DFT results

orthorhombic TiSi [Pnma], bromine trapped by the titanium vacancy, Br coordinated by 4 Si and 4 Ti, host Si displaced from the lattice sites
functional: PBEsol on rescaled r2SCAN geometries
remark: not checked against measurements; the lowest interstitial has a host atom off its site, which may take a high barrier to reach; in the undisturbed crystal it would dissolve less, bind to vacancies more strongly and perhaps move faster; the small cell strains the interstitial, raising its energy
binding energy of interstitial bromine to the vacancy excluding ZPE (positive for attraction): 4.74 eV
trapping energy of interstitial bromine at the vacancy (positive if trapping is favourable, including r2SCAN zero-point energy): 4.74 eV

cubic Al [Fm-3m], Br bound to a monovacancy, Br in 12-fold Al coordination
functional: PBEsol on rescaled r2SCAN geometries
remark: not checked against measurements; the small cell strains the interstitial, raising its energy
binding energy of interstitial bromine to the vacancy excluding ZPE (positive for attraction): 3.18 eV
trapping energy of interstitial bromine at the vacancy (positive if trapping is favourable, including r2SCAN zero-point energy): 3.20 eV

tetragonal TiAl [P4/mmm], bromine trapped by the titanium vacancy, Br coordination: 4 Ti + 8 Al
functional: r2SCAN
remark: not checked against measurements; run without spin, though r2SCAN would give the crystal moments
binding energy of interstitial bromine to the vacancy excluding ZPE (positive for attraction): 3.69 eV
interstitial Br–vacancy binding energy including zero-point energy (positive = attractive): 3.71 eV

cubic Ni [Fm-3m], Br bound to a monovacancy, ferromagnetic state, Br–Ni coordination number 12
functional: PBEsol on rescaled RPBE geometries
remark: not checked against measurements; the small cell strains the interstitial, raising its energy
binding energy of interstitial bromine to the vacancy excluding ZPE (positive for attraction): 5.56 eV
vacancy trapping energy of interstitial bromine (ZPE from RPBE, positive if trapping is favorable): 5.59 eV